1. D1a MoNi4(101), thickness t = 11.9 Å: rev-vdW-DF2 density of states within about 0.2 eV of the Fermi energy 1.023 states/eV per atom
2. Mn4AlC2As (P-6m2): MACE-MPA-0 (machine-learned potential) formation energy from the elements -0.15 eV/atom